First-principles data

transition state for the gas-phase protolysis reaction Si(CH$_3$)$_3$(OCH$_3$) + CH$_3$OH → Si(CH$_3$)$_2$(OCH$_3$)$_2$ + CH$_4$, singlet path; ωB97X-D3(BJ); breaking silicon–carbon bond distance 2.24 Å; order of the breaking silicon-carbon bond from Mayer analysis 0.68; breaking hydrogen–oxygen bond distance 1.08 Å; order of the breaking hydrogen-oxygen bond from Mayer analysis 0.62; length of the forming Si–O bond 1.88 Å; Mayer's bond order for the nascent silicon-oxygen bond 0.61
intermediate in the aqueous oxidation of the Si-C bond of Si(OH)F2-CH3 (a cluster model of a low-k organosilicate) by H2O2, 3 further explicit waters, etchant at 1 mol/L, multistep oxidation; at this point: adduct; B3LYP-D4/C-PCM; Si–C(leaving group) distance 1.866 Å
activated complex through which TaH$_2$(CH$_3$)Cl$_2$ and SiH$_4$ exchange ligands in the gas phase to form TaH$_3$Cl$_2$ and SiH$_3$CH$_3$, singlet path; ωB97X-D3(BJ); length of the forming Si–C bond 2.03 Å; Mayer's bond order for the nascent silicon-carbon bond 0.77
second transition state in the aqueous cleavage of the Si-C bond of Si(OH)-CH2 at a corner of the cage Si4(CH2)6, whose other corners bear H (a cluster model of SiC) by OH⁻, 3 further explicit waters, etchant at 1 mol/L, associative path; at this point: Si-C breaks and H transfer; B3LYP-D4/C-PCM; Si–C(leaving group) distance 2.833 Å; magnitude of the imaginary vibrational frequency 238 cm^-1